Calculated properties

compound & system & theory & remark & smallest bonded Al–Ru distance [Å] & longest Al–Ru bond [Å] & shortest Al–Al bond length [Å] & length of the longest aluminum–aluminum bond [Å] & distance from surface Al to the bonded C atom of the adsorbate [Å] & distance from surface Al to the bonded Pt atom of the adsorbate [Å] \\
\hline
bare RuAl(110) & surface Al atom (bonded to 6 Ru and 2 Al, and to C and Pt of the adsorbate; 0.2 Å above the adsorbate-free surface's top heavy atom) beside intact adsorbed Pt(MeCp)Me3, coverage 1.00 per nm² & r²SCAN+rVV10 & partly dissociated, with a bond stretched by over 18%; at best metastable, as a reacted form is lower & 2.57 & 2.70 & 2.94 & 3.00 & 2.30 & 2.73 \\